InGaAsSb (R3m), (11-20) surface, 8.8 Å film | PW91 | IP: 4.78 eV
orthorhombic cesium lithium chloride CsLi2Cl3 (Cmcm, orthorhombic), (110) slab, 21.9 Å thick film | GGA-PBEsol | IP: 6.96 eV